Simulation summary

With GGA-PBE, we obtain for NiCuZn2(110) [P4/mmm, #123] (thickness t = 3.8 Å) a D(E) averaged from about 0.2 eV below to about 0.2 eV above E_F of 0.445 states/eV per atom.

Calculations on InAl2Sb3(010) [Imm2, #44] (thickness t = 13.5 Å) with GGA-PBE yield an ionization potential of 4.7 eV.

Calculations on a 2D sheet of BiSbSTe2 [R3m, #160] (1 ML) with PBE+D3(BJ) (remark: doubtful) yield an ionization potential of 4.9 eV.

With PBEsol+U, we obtain for the (11-20) surface of HgZnSSe [P3m1] (8.0 Å film) a calculated bandgap of 1.3 eV.

Calculations on a substitutional Pb impurity at the In site (Pb_In) in InAlO3 [R32, #155] (site fraction 1/8) with GGA-PBEsol yield a total spin moment m_s of the cell of 0.924 μB and a maximum spin magnetic moment on a single atom of 0.219 μB.

Calculations on In5P2Sb3(100) [Imm2, #44] (thickness t = 4.4 Å) with GGA-PBEsol yield a calculated minimum direct energy gap of 1.395 eV.

With GGA-PBEsol, we obtain for LuSc2N3(10-10) [P-3m1, #164] (thickness t = 11.2 Å) an average nearest-neighbor distance of 2.123 angstrom, a slab thickness between the outermost nuclei of 9.683 angstrom and a closest atom–atom distance of 1.972 angstrom.

With PET-OMAD-S (machine-learned potential), we obtain for AlIn3PAs3 [Pm] an aggregate shear-wave velocity V_S of 2.373 km s⁻¹ and a θ_D from the mean sound velocity of 266.0 K.

Calculations on the neutral Al vacancy (V_Al) (next to 11 Al and 1 Ni) in NiAl7 [P-1, #2] (32-atom host supercell, Al-rich regime) with GGA-PBEsol yield a formation enthalpy of 0.6 eV.

Calculations on ullmannite-type PdSbS with GGA-PBEsol yield a D(E) averaged from about 0.4 eV below to about 0.4 eV above E_F of 0.386 states/eV per atom.

With PET-OMat-S+D3(BJ) (machine-learned potential), we obtain for the neutral W vacancy (V_W) (site 1 of 2) in WMoS3Se [P3m1, #156] (36-atom supercell, elemental reference states) a formation enthalpy of 5.9 eV.

Calculations on a neutral S vacancy (site 4 of 4) in CdCu3S4 [P3m1] (32-atom cell) with GGA-PBEsol yield a mean outward displacement of first-shell atoms from the defect site of 0.579 angstrom and a maximum host-atom displacement Δr_max of 0.618 angstrom.

With GGA-PBEsol, we obtain for Cs3RbH4 [Pm-3m] a hole conductivity effective mass (directional harmonic mean) of 0.602 mₑ, an arithmetic mean of the Voigt and Reuss shear moduli of 7.73 GPa, a Young's modulus (Voigt–Reuss–Hill average) of 18.65 GPa, a highest Γ-point phonon frequency of the simulation cell of 522.9 cm-1, a mixing enthalpy with respect to Fm-3m RbH and Fm-3m CsH of 7.860 meV atom⁻¹ and a Poisson's ratio (Hill) of 0.206.

Calculations on a neutral native Te interstitial (Te_i) in InGa3Te4 [P3m1, #156] (calculated in a cell of 32 atoms) with PBE+D3(BJ) yield a calculated occupied-unoccupied gap of 0.104 eV.

With GGA-PBEsol, we obtain for neutral C at an interstitial site (C_i) in Sr2TiNbO6 [P4/mmm, #123] (calculated in a cell of 30 atoms) a D(E) averaged from about 0.4 eV below to about 0.4 eV above E_F of 0.155 states/eV per atom.

With PW91, we obtain for Al2PAs(110) [Pmn2_1, #31] (thickness t = 6.8 Å) (remark: doubtful: it includes the strain energy of another functional's geometry) an E_surf of 0.7 J/m^2.